Sc2HgSe4 in P-3m1 was studied in r²SCAN+rVV10, where its bulk modulus equals 43 GPa.

Ga2BiNaO6 in R3 was studied in HSE06, where its theoretical least direct gap equals 2.31 eV.

Gd6IrAu2 in P-62m was studied in r2SCAN, where its volume equals 26.3 Å³/atom.

Ca3Pb4Hg3S10 in Pm was studied in r2SCAN, where its volume equals 24.9 Å³/atom.

Within r2SCAN, BiCoSm in F-43m is found to have a density of 9.67 g/cm³, an energy above competing phases of 398 meV/atom and a states at Fermi level of 0.91 per eV per atom.

Pb2Na2CsCl7 in I4/mmm was studied in HSE06, where its theoretical band gap equals 3.00 eV.

CuK3O2I in P21/m was studied in r2SCAN, where its volume equals 29.5 Å³/atom.

ZnAgCa2 in Fm-3m was studied in r2SCAN, where its magnetic moment equals 0.00 μB/atom.

Al2BaSiTe6 in P1 was studied in HSEsol, where its formation energy equals -0.74 eV/atom.

NaSbTe2 in Cc was studied in r2SCAN, where its volume equals 34.2 Å³/atom.

Na4LiFeF8 in Cmmm was studied in r²SCAN+U, where its density equals 2.72 g/cm³ and its energy above competing phases equals 43 meV/atom.

Ca2N (dicalcium nitride) in R-3m was studied in r²SCAN+rVV10, where its density equals 2.20 g/cm³, its energy above competing phases equals -78 meV/atom, its cohesive energy equals 4.01 eV/atom and its states at Fermi level equals 0.27 per eV per atom.